Crystal; Space group; System; Method; Remark; Result
9R-BaRuO3; R-3m; Bi substituting for Ru (site 1 of 2), 1 in 6; r²SCAN+SOC; -; density of states within about 0.4 eV of the Fermi level 0.548 states/eV per atom
BaNi3Ga2; P-1; Sr substituting for Ba, 1 in 4; DFT-r2SCAN; -; "lattice constant a 4.203 Å; lattice constant b 7.527 Å; mean distance from the doped site to its 16 nearest neighbours 3.500 Å; change in volume per atom -1.879 %"
Ni3AgSn3; Cm, monoclinic; -; r²SCAN+rVV10; -; calculated band gap 0.00 eV
Ba2PtAl; R3m; (11-20) surface, 4.4 Å film; DFT (LDA); doubtful; density of states within about 0.2 eV of the Fermi level 0.606 states/eV per atom
tetragonal perovskite SrNbO3(100); I4/mcm, tetragonal; 11.3 Å thin film; MACE-MPA-0 (machine-learned potential); -; surface energy 0.99 J/m²
ZrAg2In(110); Fm-3m, cubic; 7.1 Å thin film; DFT-r2SCAN; -; surface energy 1.25 J/m²
Zn3SSeTe; Imm2, orthorhombic; -; PET-OMat-S (machine-learned potential); -; volume 24.3 Å³ per atom
In6N5As; Cm; neutral N vacancy (site 2 of 3), 36-atom cell, from the pure elements; DFT-r2SCAN; -; formation energy 1.25 eV
Mg3PtAl3Ge2; P-62m, hexagonal; substitutional Si impurity at the Ge site, 1 out of 6; DFT-HSE06; doubtful; density of states within about 0.4 eV of the Fermi level 0.201 states/eV per atom
Sc3AuGa2; P4/mmm, tetragonal; -; DFT-PBEsol; without LO-TO splitting; highest zone-center phonon 238 cm⁻¹
Zr8Sn; -; (110) film, about 14 Å thick ({100} on the underlying cubic axes), with Ti for the outermost Zr; DFT-r2SCAN; -; magnetic moment 0.64 μB per atom
RuSn; Pm-3m, cubic; -; DFT-r2SCAN; -; volume 16.5 Å³ per atom